According to r2SCAN shifted to the HSE06 gap, Na3RuO5 (P3121) has a long-wavelength index of refraction of 2.20, a high-frequency dielectric constant of 4.82, a refractive index at 589 nm of 3.51, a long-wavelength birefringence of 0.099, a refractive-index anisotropy at 589 nm of 1.489 and a direct-transition absorption onset at α = 1 × 10⁴ cm⁻¹ of 2.09 eV.
According to r2SCAN shifted to the HSE06 gap, B2 K3 Na1 O6 (P-3m1, No. 164) has a long-wavelength index of refraction of 1.75, a high-frequency dielectric constant of 3.05, a refractive index at 589 nm of 3.42, a long-wavelength birefringence of 0.393, a refractive-index anisotropy at 589 nm of 2.873 and a direct-transition absorption onset at α = 1 × 10⁴ cm⁻¹ of 2.06 eV.
At the r2SCAN+rVV10 shifted to the HSE06 gap level, Ce2 Pa1 Rb2 Se6 (C2/m, No. 12) shows a long-wavelength index of refraction of 2.15, a high-frequency dielectric constant of 4.61, a refractive index at 589 nm of 2.29, a long-wavelength birefringence of 0.174, a refractive-index anisotropy at 589 nm of 0.262 and a direct-transition absorption onset at α = 1 × 10⁴ cm⁻¹ of 2.29 eV.
At the r2SCAN+U+rVV10 shifted to the HSE06 gap level, Co1 Mn3 O8 (R-3m, No. 166) shows a long-wavelength index of refraction of 2.56, a high-frequency dielectric constant of 6.57, a refractive index at 589 nm of 2.76, a long-wavelength birefringence of 0.544, a refractive-index anisotropy at 589 nm of 0.634 and a constringence of 8.8.